Computed values

Pb$_{2}$ZrSnO$_{6}$ (#38), pressurized to 9 GPa by WC → calculated smallest direct gap 2.584 eV